Simulation summary

| compound | space group | theory | result |
|---|---|---|---|
| Na$_{2}$AgPaS$_{4}$ | P2/m | r2SCAN shifted to the HSE06 gap | refractive index at 589 nm at 30° to the c axis 2.44; refractive index n at 11° from [100] (λ = 589 nm) 3.03; refractive index for 589 nm light polarised parallel to the b-axis 3.31 |
| BiNpCl$_{2}$F$_{6}$ | Pmmn | r2SCAN+rVV10 | volume per atom 18.8 Å^3/atom |
| ordered Mg$_{0.5}$Zn$_{0.5}$Cu$_{2}$Al | P4/mmm | r²SCAN | real dielectric function ε$_{1}$(633 nm) 0.54; dielectric loss factor ε″ at 633 nm wavelength 29 |
| Ca$_{5}$LaIn$_{6}$ | Cmmm | r²SCAN | electric field gradient V$_{zz}$ at La 1.78 ×10²¹ V/m²; La-site field-gradient asymmetry parameter 0.95; absolute value of eQV_zz/h at the lanthanum nucleus 8.88 MHz; max. NQR freq. (La) 1.72 MHz |
| Li$_{3}$CeTe$_{3}$ | R$\bar{3}$ | r2SCAN+rVV10 | average Bader charge of Li 0.88 e; average Bader charge of Ce 1.71 e; average Bader charge of Te -1.45 e |
| Zr$_{3}$Co$_{2}$Ge$_{4}$ | C2/m | r²SCAN | 4d-projected local density of states at the Fermi level per eV per zirconium atom 0.36; 3d-projected local density of states at the Fermi level per eV per cobalt atom 0.40; 4s-projected local density of states at the Fermi level per eV per germanium atom 0.010; 4p-projected local density of states at the Fermi level per eV per germanium atom 0.075 |
| CaNiTa2N4 | Cmcm | HSE | calculated fundamental gap including spin–orbit effects 0.00 eV |
| Ca$_{4}$CoSn$_{8}$ | Pmm2 | r²SCAN | 3d-projected local density of states at the Fermi level per eV per calcium atom 0.36; 3d-projected local density of states at the Fermi level per eV per cobalt atom 1.03; 5s-projected local density of states at the Fermi level per eV per tin atom 0.055; 5p-projected local density of states at the Fermi level per eV per tin atom 0.41 |